compound; case; functional; remark; result
diamond (C); aluminum–aluminum complex (Al_C–Al_C), in its lowest form at each charge; DD-r²SCAN; -; "transition level above valence band (+1/0) 0.66 eV; pressure coefficient of the transition level's height above the valence band (+1/0) 2 meV/GPa; pressure coefficient of the transition level's depth below the conduction band (+1/0) 4 meV/GPa"
otherwise adsorbate-free GaP(110) surface; "reaction In(CH3)2* → InCH3* + CH3* (decomposition of an adsorbed fragment; the group's CH3 moves to a surface Ga atom that is three or more bonds from its site, and its In atom bonds to a surface Ga atom that is three or more bonds from its site) at two bonded surface atoms (Ga-CH3 and P-In(CH3)2), 1.25 nm² cell"; ωB97M-V//r²SCAN+rVV10; not checked against measurements; "reaction energy 0.45 eV; reaction energy (to the product, at the best site found) -0.50 eV"